According to DFT (r2SCAN), FeCoSn2 (P2/m) has a formation energy of 0.07 eV/atom.

According to DFT (r2SCAN), AgCu3I4 (P-43m) has a formation energy of -0.21 eV/atom.

According to hybrid DFT (HSE06), BiAlO3 (Pnma) has a formation energy of -2.06 eV/atom.

At the hybrid DFT (HSE06) level, LiZn6Al17Te32 (P1) shows a formation energy of -0.61 eV/atom.

At the DFT (r2SCAN) level, MgRuSn (Cmcm) shows a formation energy of -0.16 eV/atom.

At the DFT (r2SCAN) level, Sc4Zr5C8 (P-3m1) shows a formation energy of -0.81 eV/atom.

At the DFT (r2SCAN) level, LiRh3O6 (Cm) shows a formation energy of -1.15 eV/atom.

At the HSE06+D3 level, YClF2 (Cmcm) shows a formation energy of -3.75 eV/atom.